Computed values

triclinic Hf2S2SeTe [P1, No. 1], neutral interstitial Li, 24-atom host supercell by r²SCAN+D3(BJ) → maximum host-atom displacement 0.167 Å
tetragonal Cu-Zn-Ga compound Cu9ZnGa2 [P4/mmm, No. 123], neutral interstitial H, 48-atom host supercell by r2SCAN meta-GGA → maximum host-atom displacement 0.046 Å
triclinic Ga8Te3SeS4 [P1, No. 1], neutral native Ga interstitial, 32-atom host supercell by r²SCAN+D3(BJ) → maximum host-atom displacement 0.136 Å
orthorhombic SnGe7Se7Te [Pmm2, No. 25], neutral native Se interstitial, 32-atom host supercell by r2SCAN meta-GGA → maximum host-atom displacement 1.171 Å
monoclinic gallium aluminum arsenide GaAlAs2 [Cm, No. 8], neutral antisite As on the Ga sublattice, 40-atom host supercell by DFT (PBEsol) → maximum host-atom displacement 0.060 Å
cubic Hf-Fe-Co compound HfFeCo4 [F-43m, No. 216], neutral interstitial H, 24-atom host supercell by r2SCAN meta-GGA → maximum host-atom displacement 0.212 Å
Hf3Co [Cmcm], neutral Hf vacancy (14-fold site), 24-atom cell by r2SCAN meta-GGA → maximum host-atom displacement 0.143 Å
orthorhombic barium tantalum arsenide Ba2TaAs3 [Cmcm, No. 63], neutral interstitial Cu, 24-atom host supercell by r2SCAN meta-GGA → maximum host-atom displacement 0.259 Å